DFT results

B3LYP gives ordered Mg0.0625Cd0.9375Se [Im-3m] an average volume per atom of 24.1 Å³/atom.
DFT-HSE06 gives InAsSe [Pm] a theoretical smallest direct gap of 1.51 eV.
r2SCAN+U predicts that MoIn3O7 [P21] has a G of 71 GPa and a Young's modulus E of 186 GPa.
DFT-HSE06 gives Cu3SI [P21] a theoretical smallest direct gap of 1.90 eV.
DFT-r2SCAN predicts that the (20-1) surface of Ba3PdCd3 [C2/m] has a specific surface energy of 0.35 J/m^2.
r2SCAN+rVV10 predicts that ordered Hf0.5Zr0.5 [P4/mmm] (remark: 29% if the elements aren't told apart) has a fractional area of the dominant set of symmetry-equivalent faces on the Wulff polyhedron of 22 %.
DFT-r2SCAN gives Mo2Mg4O9 [C2/c] a G of 72 GPa and a Young's modulus E of 187 GPa.
DFT-r2SCAN gives the (20-1) surface of Ga3AuMg3 [C2/m] a specific surface energy of 0.85 J/m^2.
DFT-r2SCAN predicts that the (100) surface of Zr2Hf2O [C2/m] has a specific surface energy of 1.60 J/m^2.
DFT-r2SCAN gives Hg3ZnSe4 [I-42m] a magnetic moment of 0.00 μ_B/atom.
r2SCAN+rVV10 predicts that the (100) surface of RuAsTe [P21/c] has a valence band maximum below the vacuum level of 5.24 eV.
DFT-r2SCAN gives the (111) surface of double perovskite MoNiBa2O6 a CO adsorption energy at a metal or metalloid cation site of -0.88 eV.